Simulation summary

## monoclinic La$_{6}$Co$_{3}$Zn (P2$_{1}$/m, #11)
r²SCAN results
volume per atom: 28 Å3/atom

## cubic Cs$_{2}$Ni$_{2}$Mo$_{3}$O$_{12}$ (P2$_{1}$3, #198)
r2SCAN+U shifted to the HSE06 gap results
direct absorption onset at α = 10 μm⁻¹: 5.34 eV
589 nm absorption coefficient due to k-conserving transitions: 0.00 per μm
ideal solar cell efficiency for a 0.5 μm thick absorber with direct absorption only: 0.0 %

## orthorhombic La$_{3}$Ag$_{2}$N (Cmmm, #65)
r²SCAN results
C44: 21.2 GPa
C55: 34.0 GPa
C66: 21.2 GPa

## HfRhIrZn (F-43m)
r²SCAN results
remark: metallic, and in good metals electrons carry most of the heat
κ$_{e}$ (Wiedemann–Franz, 300 K): 71 W m⁻¹ K⁻¹
ratio of bulk to shear moduli (K/G): 2.40
P-wave velocity V$_{P}$: 4.78 km/s
transverse sound velocity: 2.47 km/s
average sound velocity: 2.77 km/s
Debye characteristic temperature: 332 K
minimum lattice thermal conductivity: 0.88 W m⁻¹ K⁻¹

## orthorhombic Ba$_{4}$Pd$_{3}$Si (Pmm2, #25)
r²SCAN results
450 nm reflectance: 41 %
550 nm reflectance: 43 %
633 nm reflectance: 42 %
650 nm reflectance: 41 %

## C4H6N8O8 (P21)
r2SCAN+rVV10 results
hole effective mass along the b axis: 3.4 m_e
hole mass along an axis tilted 9° from [101]: 11 m_e
hole mass along an axis tilted 9° from [10$\bar{1}$]: 30 m_e

## cubic ScMgNi$_{2}$ (Fm$\bar{3}$m, #225)
r²SCAN results
volume per atom: 15 Å3/atom

## C4H7N8NaO3 (P-1)
r2SCAN+rVV10 results
calculated smallest direct band-gap energy E$_{g}$,dir: 3.90 eV

## triclinic C$_{26}$H$_{26}$F$_{6}$N$_{8}$O$_{6}$Si (P$\bar{1}$, #2)
r2SCAN+rVV10 results
occupation n_2p per N atom: 3.1
occupied N 2p band center relative to the valence band maximum: -6.47 eV
occupation n_1s per H atom: 0.6
occupied H 1s band center relative to the valence band maximum: -6.57 eV
occupation n_2p per F atom: 5.7
occupied F 2p band center relative to the valence band maximum: -4.80 eV

## monoclinic Sr$_{2}$NiSbO$_{6}$ (C2/m, #12)
r2SCAN+U results
Ni local moment: 1.20 μB

## cubic Rb$_{2}$PbPdF$_{6}$ (Fm$\bar{3}$m, #225)
r²SCAN results
E$_{form}$: -2.4 eV atom⁻¹

## rhombohedral La$_{2}$Co$_{15}$Cu$_{2}$ (R$\bar{3}$m, #166)
r²SCAN results
NN Co–Co separation: 2.37 Å
NN Cu–Cu separation: 2.38 Å
nearest-neighbour La–Cu distance: 2.93 Å